Calculated properties

CaSnZr2O6 in P4/mmm by DFT-PBEsol → volume per atom 13.9 Å3/atom
Pt1 Zn1 in Pm-3m by DFT-PBEsol → electronic DOS in a window of about ±0.2 eV centered on the Fermi energy 0.460 states/eV per atom
HfNb3N4 in Imm2, +2% biaxial strain in the (100) plane by DFT (r2SCAN) → longest center-to-vertex distance in the Hf coordination polyhedron 2.275 Å, out-of-plane strain normal to (100) -1.176 %
Al1 In2 O6 Sc1 in R3 by WC → E_form -2.57 eV atom⁻¹
C4 Nb1 Ta2 Ti1 in Cmmm, +1.6% biaxial strain in the (001) plane, other dimensions held by DFT (LDA) → avg. NN distance rNN 2.207 Å, shortest Ti nearest-neighbour distance 2.192 Å, longest center-to-vertex distance in the Ti coordination polyhedron 2.209 Å
S1 Se5 Sn3, nanosheet by DFT-PBEsol → calculated energy gap 0.82 eV
Al3Ta3N8 in Pm, +1.5% biaxial strain in the (001) plane by DFT (r2SCAN) → calculated min. direct gap 2.906 eV
C3 Si1 Zr4 in P63/mmc by DFT (r2SCAN) → E_form -1.00 eV atom⁻¹